First-principles data

Task: estimate the DFT-PBEsol result for LiNbO3 (C2/m) (+1.6% uniaxial strain along [010], other dimensions held).
Answer: direction-averaged hole mass m_h (harmonic mean) 1.503 m₀, strain energy per atom 1.828 meV/atom and stress along the uniaxial loading direction (positive for tension) 3.249 GPa

Task: estimate the DFT-PBEsol result for ZrAl2SrO6 (R32) (at 16 GPa) (remark: doubtful).
Answer: direction-averaged hole mass m_h (harmonic mean) 1.044 m₀